Calculated properties

Formula  Space group  Case  Method  Remark  Result
cubic indium sesquioxide  -  Br_O center, charge +2, spin 1/2, about C1 symmetry, nucleus: Br with 1 O at 2.36 Å and 4 In at 2.48 to 2.97 Å, part of the defect, 2.36 Å from the atom with the most spin  DFT-HSE06  the isotropic part lacks core polarization  isotropic ⁷⁹Br hyperfine coupling a 407 MHz; axial ⁷⁹Br hyperfine coupling b (A∥ = a + 2b) 210 MHz
hexagonal cadmium selenide (CdSe)  P63mc  wurtzite phase, under uniaxial tensile stress in the [2-1-10] direction  DFT-r2SCAN  -  Young's modulus (at small strain) 43 GPa
bare (111)-oriented aluminum surface  -  ordered monolayer of the phosphonic acid C7H9O3P (R-PO(OH)2 → RPO3H* + ½ H2, R = benzyl), grafting density 3.63 molecules/nm², 1 per simulation cell  BEEF-vdW on rev-vdW-DF2 geometries  not checked against measurements; a thicker slab binds a little more weakly  reaction energy per molecule (from the uncoated surface and the gas, negative if favourable) -2.49 eV
near-interfacial C DB (three back bonds to Si) with added Br in a stack of SiO2 on {0001}-oriented 4H-SiC  -  0.9 Å into the 4H-SiC from its (000-1) carbon-face interface with SiO2 (interface 2)  HISS  one site in one model; the site was built around H, so may be tight; a lower structure may be missing; its depth differs with its charge; not checked against measurements  binding energy (positive if bound) relative to a free Br atom (charge +1 before and after) 1.51 eV; binding energy (positive if bound) relative to a free Br atom (charge 0 before and after) 1.40 eV; binding energy (positive if bound) relative to a free Br atom (Fermi level at the VBM of 4H-SiC) 1.42 eV; binding energy (positive if bound) relative to a free Br atom (Fermi level at mid-gap of 4H-SiC) 1.40 eV; binding energy (positive if bound) relative to a free Br atom (Fermi level at the CBM of 4H-SiC) -0.01 eV